caesium tetrachloromercurate (P21212, #18)
functional: DFT-r2SCAN
r2SCAN high-frequency relative permittivity: 2.72

LaAcO2Te (I4mm)
functional: DFT-r2SCAN
r2SCAN high-frequency relative permittivity: 5.91

ZnGa4Se5 (P-3m1, #164)
functional: DFT-r2SCAN
r2SCAN high-frequency relative permittivity: 7.00

SrCdO2 (Fd-3m, #227)
functional: DFT-r2SCAN
r2SCAN high-frequency relative permittivity: 4.33

Ag2CdSiTeS3 (Cm, #8)
functional: DFT-r2SCAN
r2SCAN high-frequency relative permittivity: 6.68

CsKAs (R-3m)
functional: DFT-r2SCAN
r2SCAN high-frequency relative permittivity: 6.44

orthorhombic antiperovskite Sr3SiO
functional: DFT-r2SCAN
r2SCAN high-frequency relative permittivity: 11.06

KTaO3 (Pm-3m)
functional: DFT-r2SCAN
r2SCAN high-frequency relative permittivity: 4.90
expt.: electronic permittivity = 4.592

Be2GeSiN4 (Pmn21, #31)
functional: DFT-r2SCAN
r2SCAN high-frequency relative permittivity: 4.57

beryllium dihydride (P42/mnm, #136)
functional: DFT-r2SCAN
r2SCAN high-frequency relative permittivity: 5.55

CuZn2GaTe4 (I-4, #82)
functional: DFT-r2SCAN
r2SCAN high-frequency relative permittivity: 9.49

germanium disulphide (C2/c, #15)
functional: DFT-r2SCAN
r2SCAN high-frequency relative permittivity: 5.03